Computed values

| crystal | symmetry | theory | E_f [eV/atom] |
|---|---|---|---|
| Mg8AgZn2 | Immm | r²SCAN | -0.06 |
| HfCo₄In | F4̄3m, No. 216 | r²SCAN | -0.16 |
| RbPu₄O₁₂ | P1̄, No. 2 | r2SCAN+U | -2.58 |
| Ta₂VSe₄S₂ | R3m, No. 160 | r2SCAN+rVV10 | -0.94 |
| Pd₃PtAg₄ | Immm, No. 71 | r²SCAN | -0.03 |
| YSc₃(BO₃)₄ | R32, No. 155 | r²SCAN | -3.28 |
| HfZrTi | P6₃/mmc, No. 194 | r²SCAN | -0.01 |
| Fe₄Rh₃ | I4/mmm, No. 139 | r²SCAN | -0.14 |